Calculated properties

Crystal & Space group & Theory & Remark & Result \\
\hline
Ta$_3$O$_4$N & P$\bar{6}$c2, no. 188 & r2SCAN & - & net spin moment 0.00 Bohr magnetons per atom \\
NbV2O6 & P21 & r²SCAN+U & the magnetic order is undecided & net spin moment 0.00 Bohr magnetons per atom \\
InAl$_4$As$_5$ & C2, no. 5 & r²SCAN+rVV10 & - & crystallographic density D$_x$ 4.19 g/cc; energy above the lowest-energy combination of other phases 3 meV/atom; crystal binding energy relative to isolated atoms 3.85 eV atom⁻¹ \\
Co2MnSiO6 & P2/c & r²SCAN+U & - & net spin moment 0.30 Bohr magnetons per atom \\